Computed values

At the r2SCAN+rVV10 level, Mn₇As₃ (Cmcm, no. 63) shows a V/N of 14.9 Å³ per atom. At the r2SCAN+rVV10 level, AgS (Cmce) shows a V/N of 20.6 Å³ per atom. According to r2SCAN+rVV10, AgCd2AlS4 (Cmmm) has a V/N of 18.7 Å³ per atom. According to r2SCAN, Mg₂InC (P3m1, no. 156) has a V/N of 19.5 Å³ per atom.